DFT results

Ag4PtAu (space group P-3m1) (3 + 3 superlattice) was studied in PBEsol, where its near-Fermi-level density of states (DOS, window half-width ≈ 0.4 eV) equals 0.310 states/eV per atom.

NiAs-type scandium monotelluride (space group P6_3/mmc) was studied in LDA, where its near-Fermi-level density of states (DOS, window half-width ≈ 0.4 eV) equals 0.839 states/eV per atom.